Calculated properties

Calculations on the neutral Ni vacancy (V_{Ni}) (site 2 of 8) in γ-Ni31Si12 (Si-rich case, periodic cell with 43 atoms) with PET-OMat-S (machine-learned potential) yield a ΔE_f of 0.66 eV.
Calculations on neutral Se on the Mo site (Se_{Mo}) (next to 1 S and 5 Se) in W2Mo3S5Se5 [Cm, #8] (30-atom supercell, elemental reference states) with rVV10 yield a ΔE_f of 5.02 eV.